Calculated properties

Formula; Symmetry; System; Method; Remark; Result; lab value
AgAuIn2; Amm2; -; rev-vdW-DF2; doubtful; mean Fermi velocity 11.10 10⁵ m/s; -
ordered Ga0.75Al0.25N; #38; -1.5% uniaxial strain along [001]; DFT-HSE06; -; calculated band gap 3.55 eV; Ga0.75Al0.25N (alloy): optical gap 4.2 eV (film, nanostructure, 10 K, approximate absorption edge, waveguide layer in GaN quantum dot heterostructure, photoluminescence excitation)
ordered Ga0.5Al1.5NP; #6; +4.5% uniaxial strain along [001]; DFT (LDA); -; "energy relative to the unstrained cell 15.29 meV/atom; uniaxial stress, positive in tension 7.615 GPa"; -
Hg8SeTe7; P-42m; -; PET-MAD-S 1.6 (machine-learned potential); -; bulk modulus 39 GPa; -
ordered Mg0.5Hg0.5Se0.75Te0.25; #160; +2% biaxial strain in the (11-20) plane, other dimensions held; MACE-MPA-0 (machine-learned potential); without LO-TO splitting; top optical phonon 275 cm-1; -
IrRuPt2O8; #71; -; r2SCAN-L; -; "spin polarisation near the Fermi level 8.52 %; largest spin moment on one atom 0.862 μB"; -
WPt2Cu; #123; +0.75% biaxial strain in the (100) plane; PET-OMAD-S (machine-learned potential); -; "energy relative to the unstrained cell 1.932 meV/atom; mean in-plane stress, positive in tension 2.840 GPa"; -
MgGeAs2; #122; -; vdW-DF3-opt2; -; calculated band gap 0.50 eV; -
Ge2C3; #12; -; DFT-HSE06; -; energy of formation 1.01 eV/atom; -
Cu2CdPbS2Se2; #5; -; DFT-r2SCAN; -; energy of formation -0.42 eV/atom; -
SrAg2S2; #139; -; WC; -; volume 20.5 Å³/atom; -
BaIrNiCu; R3m; -; BLYP; -; calculated band gap 0.00 eV; -